At the DFT (PBEsol) level, cubic TaMn₂Al [Fm-3m, no. 225] shows an electronic density of states near the Fermi level (within about 0.4 eV) of 0.775 states/eV per atom, a spin polarization near the Fermi level of -72.69 %, a maximum atom-resolved spin moment of 1.130 μ_B, a spin-orbit-induced magnetic anisotropy energy (positive for an easy axis) of 0.000 meV atom⁻¹, a MCA energy density (+ easy axis, − easy plane) of 0.000 MJ/m³ and an orbital magnetic moment μ_L of the most magnetic species of 0.021 μ_B.